Simulation summary

Within DFT (LDA), the (001) surface of orthorhombic SrHN (Cmcm) (t_film = 8.1 Å) is found to have an E_vac − E_CBM of 1.81 eV.
A sheet of MoSeTe (P63mc) (2 layers) was studied in DFT-r2SCAN (remark: doubtful), where its E_vac − E_CBM equals 4.96 eV.
The (001) surface of B1 AgCl (t_film = 8.2 Å) was studied in DFT-PBEsol, where its E_vac − E_CBM equals 4.43 eV. Experimentally, AgCl (Fm-3m) has an electron affinity of 3 eV.
Within TASK, the (010) surface of monoclinic Mg2CdTe3 (Cc) (t_film = 6.8 Å) is found to have an E_vac − E_CBM of 2.57 eV.